Ta4WPd3Se [P4/nmm], gap: HSE06 by r2SCAN, with independent particles => thickness for OD 3 at 193 nm 42 nm, thin-film refractive index (n) at λ = 193 nm 1.61, thin-film extinction coefficient (k) at λ = 193 nm 2.57
MgPdO3 [R-3], gap: HSE06 by r2SCAN with the gap of HSE06, with independent particles => thickness for OD 3 at 193 nm 46 nm, thin-film refractive index (n) at λ = 193 nm 1.42, thin-film extinction coefficient (k) at λ = 193 nm 2.35
Bi4Ta6Nb12O13 [P4/mmm], gap: HSE06 by r2SCAN, with independent particles => thickness for OD 3 at 193 nm 53 nm, thin-film refractive index (n) at λ = 193 nm 1.66, thin-film extinction coefficient (k) at λ = 193 nm 2.04
PtIrO2 [R-3m], gap: HSE06 by r2SCAN, with independent particles => thickness for OD 3 at 193 nm 219 nm, thin-film refractive index (n) at λ = 193 nm 1.59, thin-film extinction coefficient (k) at λ = 193 nm 0.49
ZnSn2Cl6 [P1], gap: HSE06 by r2SCAN with the gap of HSE06, with independent particles => thickness for OD 3 at 193 nm 85 nm, thin-film refractive index (n) at λ = 193 nm 1.98, thin-film extinction coefficient (k) at λ = 193 nm 1.25
InTi2O5 [C2/m], gap: HSE06 by r2SCAN with the gap of HSE06, with independent particles => thickness for OD 3 at 193 nm 75 nm, thin-film refractive index (n) at λ = 193 nm 1.92, thin-film extinction coefficient (k) at λ = 193 nm 1.41
Ba2Fe4OS5 [Pmc2_1], gap: HSE06 by r2SCAN with the gap of HSE06, with independent particles => thickness for OD 3 at 193 nm 88 nm, thin-film refractive index (n) at λ = 193 nm 2.26, thin-film extinction coefficient (k) at λ = 193 nm 1.18
AgBi8Cu7O8Se2S6 [Pm], gap: HSE06 by r2SCAN+rVV10 with the gap of HSE06, with independent particles => thickness for OD 3 at 193 nm 51 nm, thin-film refractive index (n) at λ = 193 nm 2.57, thin-film extinction coefficient (k) at λ = 193 nm 2.00
W5NiIr4 [Pmma], gap: HSE06 by r2SCAN, with independent particles => thickness for OD 3 at 193 nm 37 nm, thin-film refractive index (n) at λ = 193 nm 1.49, thin-film extinction coefficient (k) at λ = 193 nm 2.90
Bi4Ta18O13 [P4/mmm], gap: HSE06 by r2SCAN, with independent particles => thickness for OD 3 at 193 nm 52 nm, thin-film refractive index (n) at λ = 193 nm 1.73, thin-film extinction coefficient (k) at λ = 193 nm 2.07
Y3InRh4O12 [Pm], gap: HSE06 by r2SCAN with the gap of HSE06, with independent particles => thickness for OD 3 at 193 nm 93 nm, thin-film refractive index (n) at λ = 193 nm 2.34, thin-film extinction coefficient (k) at λ = 193 nm 1.12
Pb2LaCu3O7 [Pmmm], gap: HSE06 by r2SCAN, with independent particles => thickness for OD 3 at 193 nm 74 nm, thin-film refractive index (n) at λ = 193 nm 1.92, thin-film extinction coefficient (k) at λ = 193 nm 1.43
Rh7Ag2In8 [I4/mmm], gap: HSE06 by PBEsol, with independent particles => thickness for OD 3 at 193 nm 49 nm, thin-film refractive index (n) at λ = 193 nm 2.22, thin-film extinction coefficient (k) at λ = 193 nm 2.12
Y3CuH4 [P4/mmm], gap: HSE06 by r2SCAN, with independent particles => thickness for OD 3 at 193 nm 77 nm, thin-film refractive index (n) at λ = 193 nm 1.40, thin-film extinction coefficient (k) at λ = 193 nm 1.43
SnTaS2 [P63/mmc], gap: HSE06 by PBEsol, with independent particles => thickness for OD 3 at 193 nm 47 nm, thin-film refractive index (n) at λ = 193 nm 1.76, thin-film extinction coefficient (k) at λ = 193 nm 2.29
YCuC [P4_2/mmc], gap: HSE06 by r2SCAN, with independent particles => thickness for OD 3 at 193 nm 70 nm, thin-film refractive index (n) at λ = 193 nm 1.77, thin-film extinction coefficient (k) at λ = 193 nm 1.54
BaRe2Os2Si4 [C2/m], gap: HSE06 by r2SCAN, with independent particles => thickness for OD 3 at 193 nm 53 nm, thin-film refractive index (n) at λ = 193 nm 1.90, thin-film extinction coefficient (k) at λ = 193 nm 2.00
YPtCu [Pnma], gap: HSE06 by r2SCAN, with independent particles => thickness for OD 3 at 193 nm 62 nm, thin-film refractive index (n) at λ = 193 nm 1.16, thin-film extinction coefficient (k) at λ = 193 nm 1.79
Hf5PtBi2 [I4/mcm], gap: HSE06 by r2SCAN, with independent particles => thickness for OD 3 at 193 nm 41 nm, thin-film refractive index (n) at λ = 193 nm 2.04, thin-film extinction coefficient (k) at λ = 193 nm 2.53
Ba3GaN3HF [P-1], gap: HSE06 by r2SCAN with the gap of HSE06, with independent particles => thickness for OD 3 at 193 nm 88 nm, thin-film refractive index (n) at λ = 193 nm 2.11, thin-film extinction coefficient (k) at λ = 193 nm 1.19
Sc15Ru20In4Ga [I4/m], gap: HSE06 by r2SCAN, with independent particles => thickness for OD 3 at 193 nm 46 nm, thin-film refractive index (n) at λ = 193 nm 1.26, thin-film extinction coefficient (k) at λ = 193 nm 2.42
ZrRuRhAl [F-43m], gap: HSE06 by r2SCAN, with independent particles => thickness for OD 3 at 193 nm 45 nm, thin-film refractive index (n) at λ = 193 nm 1.52, thin-film extinction coefficient (k) at λ = 193 nm 2.38
TiWAs2 [P-6m2], gap: HSE06 by PBEsol, with independent particles => thickness for OD 3 at 193 nm 37 nm, thin-film refractive index (n) at λ = 193 nm 1.95, thin-film extinction coefficient (k) at λ = 193 nm 2.83
BaOs4B4 [P4_2/n], gap: HSE06 by r2SCAN, with independent particles => thickness for OD 3 at 193 nm 57 nm, thin-film refractive index (n) at λ = 193 nm 1.75, thin-film extinction coefficient (k) at λ = 193 nm 1.87